LaYO3 in P3m1 (+2% biaxial strain in the (0001) plane) was studied in PBE, where its volume equals 15.5 Å³/atom.